Computed values

| formula | space group | system | functional | remark | result | lab value |
|---|---|---|---|---|---|---|
| Cd2YAg | Imm2 | - | r2SCAN+SOC | - | electronic density of states near the Fermi level (within about 0.4 eV) 0.400 states/eV per atom | - |
| Ba2Zn2SiSn | P-6m2 | - | r2SCAN+SOC | doubtful: it includes the strain energy of another functional's geometry | heat of formation -0.53 eV atom⁻¹ | - |
| Lu2ZnO4 | C2/m | Mg substituting for Lu (site 2 of 2), 1 in 8 | PBEsol | - | a-axis length 13.19 Å; b-axis lattice constant 3.405 Å; length of lattice vector c 9.571 Å; ⟨d⟩ from the doped site to its 7 NNs 2.316 Å; ΔV_atom/V_atom -1.786 % | - |
| Ni5As2 | C2/c | neutral Ni vacancy (11-fold site), 28-atom cell, Ni-rich | r2SCAN+rVV10 | - | ΔEf 0.00 eV | - |
| YbCuSb2 | - | (100)-cut slab, roughly 13 angstroms thick | PBEsol | - | a-axis length 4.296 Å; b-axis lattice constant 9.415 Å; average distance from each atom to its closest neighbor 2.762 Å; thickness between the outermost atoms 11.19 Å | - |
| CoPt2Ni(10-10) slab | R-3m | 7.7 Å thick film | r²SCAN | - | electronic density of states near the Fermi level (within about 0.2 eV) 0.823 states/eV per atom; spin polarization P close to the Fermi level -59.59 %; largest atomic spin magnetic moment 2.253 Bohr magnetons | - |
| Co2NiCu2 | R-3m | - | r²SCAN | - | calculated energy band gap 0.00 eV | - |
| FeRhNi2(100) slab | I4/mmm | 5.3 Å thick film | HSE06 | - | calculated energy band gap 0.00 eV | - |
| fcc platinum | - | point defect Nb_Pt, doped with 12.5% niobium | MS1 | - | electronic density of states near the Fermi level (within about 0.4 eV) 0.918 states/eV per atom | - |
| Mg4RhNi | P4/mmm | (110) surface, 11.0 Å film | TM | doubtful: it includes the strain energy of another functional's geometry | surface formation energy 1.48 J m⁻² | - |
| Rh4Pt5Zn(101) slab | P4/mmm | 5.4 Å thick film | HSE06 | - | electronic density of states near the Fermi level (within about 0.2 eV) 0.872 states/eV per atom | - |
| CdZrF6 | Fm-3m | - | r²SCAN | - | calculated largest spacing between adjacent energy levels near the Fermi level 6.843 eV; calculated E_LUMO − E_HOMO 6.843 eV | - |
| L12 VCo3 | - | - | LDA | - | electronic density of states near the Fermi level (within about 0.4 eV) 1.038 states/eV per atom | - |
| AgInBi(100) slab | Immm | 4.2 Å thick film | PBEsol | - | surface formation energy 0.62 J m⁻² | - |
| LaTiNi2Ge2 | P-3m1 | - | SevenNet-l3i5 (machine-learned potential) | - | volume per atom 17.4 A^3/atom | - |
| cubic Mn2FeGa(110) slab | - | 8.0 Å thick film | PBEsol | doubtful | electronic density of states near the Fermi level (within about 0.2 eV) 0.955 states/eV per atom; spin polarization P close to the Fermi level 2.71 % | - |
| ordered Sn0.6Ge0.1Si0.3 | P1 | neutral point defect V_Si (next to 1 Ge and 3 Si), 30-atom simulation cell, with respect to the elemental phases | PBEsol | doubtful: a label or description may not fit the structure that was computed | ΔEf 1.09 eV | - |
| Nb4InC2Se | P-6m2 | - | r²SCAN | - | heat of formation -0.67 eV atom⁻¹ | - |
| SnZnTe2 | P6_3mc | 2D form, 3 monolayers | rVV10 | doubtful | workfunction 5.69 eV | - |
| Al5N3As2 | C2 | - | PBEsol | - | harmonic mean of the directional hole effective masses 1.098 m₀ | - |
| Zr2WGe2(100) slab | P4/mbm | 10.2 Å thick film | HSE06 | - | workfunction 4.03 eV | - |
| Hg2MgZn7Se2Te8 | Cm | - | PET-OMat-S (machine-learned potential) | - | bulk modulus 40 GPa | - |
| YB2C(010) slab | Pbam | 3.4 Å thick film | r²SCAN | - | average distance from each atom to its closest neighbor 1.764 Å; slab thickness between the outermost nuclei 2.165 Å; separation of the closest pair of atoms 1.492 Å | - |
| ilmenite-type MgSnO3 | R-3 | - | HSE06 | - | calculated energy band gap 4.57 eV | MgSnO3 (phase not stated): optical gap = 3.38 eV (film, direct allowed, spray-deposited from 1:1 Mg:Sn solution, annealed at 500 C, Tauc plot) |
| Ge9C | R3m | - | r²SCAN | - | a-axis length 7.767 Å; length of lattice vector c 47.57 Å | - |
| AlSnS2 | R-3m | (11-20) surface, 5.2 Å film | SCAN+rVV10 | - | calculated energy band gap 0.00 eV | - |
| Ti4C2AsP | P-6m2 | (11-20) surface, 4.7 Å film | HSE06 | doubtful: it includes the strain energy of another functional's geometry | surface formation energy 2.33 J m⁻² | - |
| MnPbTeO6 | P312 | - | HSE06 | not the ground state | volume per atom 13.6 A^3/atom | - |
| 2H-SnS2 | P-3m1 | Ta substituting for Sn, 1 in 9 | rev-vdW-DF2 | doubtful | energy of substitution -1.25 eV | - |
| Ga3Al2P2As3 | Cm | - | HSE06 | - | calculated largest spacing between adjacent energy levels near the Fermi level 2.100 eV; calculated E_LUMO − E_HOMO 2.100 eV | - |
| KNbO3 (potassium niobate) | Pm | point defect Zr_K, 1-in-6 replacement | HSE06 | doubtful | net spin magnetization integrated over the cell 0.500 Bohr magnetons; largest atomic spin magnetic moment 0.080 Bohr magnetons | - |
| Mg6IrBi2 | P31m | point defect Ag_Ir, 1-in-6 replacement | r²SCAN | - | electronic density of states near the Fermi level (within about 0.4 eV) 0.321 states/eV per atom | - |